Calculated properties

Within optB88-vdW//rev-vdW-DF2, Ti(CH3)2Cp2 adsorbed on Si-terminated C54-TiSi2(111) (remark: the same calculation in rev-vdW-DF2 missed its lab check on binding energies) is found to have an adsorption free energy in the harmonic approximation at 200 °C and 10 Pa of 0.52 eV, an adsorption free energy in the harmonic approximation at 300 °C and 10 Pa of 0.79 eV and an adsorption free energy in the harmonic approximation at 400 °C and 10 Pa of 1.05 eV.

Within optB88-vdW//rev-vdW-DF2, BH3 adsorbed on Ru(0001) (remark: the same calculation in rev-vdW-DF2 missed its lab check on binding energies) is found to have an adsorption free energy in the harmonic approximation at 200 °C and 10 Pa of -1.58 eV, an adsorption free energy in the harmonic approximation at 300 °C and 10 Pa of -1.32 eV and an adsorption free energy in the harmonic approximation at 400 °C and 10 Pa of -1.07 eV.

Within rev-vdW-DF2, Al(C2H5)2F on the Al-terminated (100) surface of RuAl (remark: this method missed its lab check on binding energies) is found to have an adsorption free energy in the harmonic approximation at 200 °C and 10 Pa of -0.61 eV, an adsorption free energy in the harmonic approximation at 300 °C and 10 Pa of -0.31 eV and an adsorption free energy in the harmonic approximation at 400 °C and 10 Pa of -0.01 eV.

the CH2CCH2 adsorbate on Mo(321) was studied in RPBE//rev-vdW-DF2 (remark: the same calculation in rev-vdW-DF2 missed its lab check on binding energies), where its adsorption free energy in the harmonic approximation at 200 °C and 10 Pa equals -0.61 eV, its adsorption free energy in the harmonic approximation at 300 °C and 10 Pa equals -0.33 eV and its adsorption free energy in the harmonic approximation at 400 °C and 10 Pa equals -0.06 eV.

HF adsorbed on Cu(111) was studied in rev-vdW-DF2 (remark: this method missed its lab check on binding energies), where its adsorption free energy in the harmonic approximation at 200 °C and 10 Pa equals 0.72 eV, its adsorption free energy in the harmonic approximation at 300 °C and 10 Pa equals 0.90 eV and its adsorption free energy in the harmonic approximation at 400 °C and 10 Pa equals 1.07 eV.

Within r2SCAN+rVV10//rev-vdW-DF2, MoO2I adsorbed on Si-terminated Mo3Si(110) (remark: the same calculation in rev-vdW-DF2 missed its lab check on binding energies) is found to have an adsorption free energy in the harmonic approximation at 200 °C and 10 Pa of -3.38 eV, an adsorption free energy in the harmonic approximation at 300 °C and 10 Pa of -3.07 eV and an adsorption free energy in the harmonic approximation at 400 °C and 10 Pa of -2.76 eV.

Within RPBE//rev-vdW-DF2, CH3CCH on the Si-terminated (10-12) surface of TaSi2 (remark: the same calculation in rev-vdW-DF2 missed its lab check on binding energies) is found to have an adsorption free energy in the harmonic approximation at 200 °C and 10 Pa of -0.30 eV, an adsorption free energy in the harmonic approximation at 300 °C and 10 Pa of -0.03 eV and an adsorption free energy in the harmonic approximation at 400 °C and 10 Pa of 0.24 eV.

cod adsorbed on Al-terminated θ-CuAl2(001) (cod: 1,5-cyclooctadiene) was studied in optB88-vdW//rev-vdW-DF2 (remark: the same calculation in rev-vdW-DF2 missed its lab check on binding energies), where its adsorption free energy in the harmonic approximation at 200 °C and 10 Pa equals -0.04 eV, its adsorption free energy in the harmonic approximation at 300 °C and 10 Pa equals 0.24 eV and its adsorption free energy in the harmonic approximation at 400 °C and 10 Pa equals 0.52 eV.

Within RPBE//rev-vdW-DF2, MoOBr2 adsorbed on tetragonal MoSi2(110) with mixed Mo/Si termination (remark: the same calculation in rev-vdW-DF2 missed its lab check on binding energies) is found to have an adsorption free energy in the harmonic approximation at 200 °C and 10 Pa of -1.40 eV, an adsorption free energy in the harmonic approximation at 300 °C and 10 Pa of -1.08 eV and an adsorption free energy in the harmonic approximation at 400 °C and 10 Pa of -0.77 eV.

Within r2SCAN+rVV10//rev-vdW-DF2, Al(N(CH3)2)3 adsorbed on a (110)-oriented, aluminum-terminated Al3Ta substrate (remark: the same calculation in rev-vdW-DF2 missed its lab check on binding energies) is found to have an adsorption free energy in the harmonic approximation at 200 °C and 10 Pa of -1.59 eV, an adsorption free energy in the harmonic approximation at 300 °C and 10 Pa of -1.27 eV and an adsorption free energy in the harmonic approximation at 400 °C and 10 Pa of -0.95 eV.

the Al(CH3)Cl2 adsorbate on Rh(211) was studied in rev-vdW-DF2 (remark: this method missed its lab check on binding energies; some starts fell apart, so it may be short-lived), where its adsorption free energy in the harmonic approximation at 200 °C and 10 Pa equals -1.43 eV, its adsorption free energy in the harmonic approximation at 300 °C and 10 Pa equals -1.15 eV and its adsorption free energy in the harmonic approximation at 400 °C and 10 Pa equals -0.88 eV.

Within r2SCAN+rVV10//rev-vdW-DF2, SiBrI3 adsorbed on Si-terminated tetragonal WSi2(112) (remark: the same calculation in rev-vdW-DF2 missed its lab check on binding energies; an adsorbate has partly split; some starts fell apart, so it may be short-lived) is found to have an adsorption free energy in the harmonic approximation at 200 °C and 10 Pa of -0.81 eV, an adsorption free energy in the harmonic approximation at 300 °C and 10 Pa of -0.56 eV and an adsorption free energy in the harmonic approximation at 400 °C and 10 Pa of -0.31 eV.

the CH2CO adsorbate on Ir(211) was studied in optB88-vdW//rev-vdW-DF2 (remark: the same calculation in rev-vdW-DF2 missed its lab check on binding energies), where its adsorption free energy in the harmonic approximation at 200 °C and 10 Pa equals -0.91 eV, its adsorption free energy in the harmonic approximation at 300 °C and 10 Pa equals -0.66 eV and its adsorption free energy in the harmonic approximation at 400 °C and 10 Pa equals -0.41 eV.

Within rev-vdW-DF2, Al(CH3CH(CH2)CH3)2(N(CH3)2) adsorbed on Al-terminated Al3Ti(110) (remark: this method missed its lab check on binding energies) is found to have an adsorption free energy in the harmonic approximation at 200 °C and 10 Pa of -0.34 eV, an adsorption free energy in the harmonic approximation at 300 °C and 10 Pa of -0.03 eV and an adsorption free energy in the harmonic approximation at 400 °C and 10 Pa of 0.28 eV.

Within rev-vdW-DF2, surface fragment Al(Me-amd)(CH3)2 on the Al/Ir-terminated (110) face of IrAl (Me-amd: N,N'-dimethylacetamidinate) (remark: this method missed its lab check on binding energies) is found to have an adsorption free energy in the harmonic approximation at 200 °C and 10 Pa of -0.23 eV, an adsorption free energy in the harmonic approximation at 300 °C and 10 Pa of 0.12 eV and an adsorption free energy in the harmonic approximation at 400 °C and 10 Pa of 0.46 eV.

Within r2SCAN+rVV10//rev-vdW-DF2, SiI4 on Ni-terminated delta-Ni2Si(100) (axes b < a < c) (remark: the same calculation in rev-vdW-DF2 missed its lab check on binding energies; some starts fell apart, so it may be short-lived) is found to have an adsorption free energy in the harmonic approximation at 200 °C and 10 Pa of -0.81 eV, an adsorption free energy in the harmonic approximation at 300 °C and 10 Pa of -0.55 eV and an adsorption free energy in the harmonic approximation at 400 °C and 10 Pa of -0.29 eV.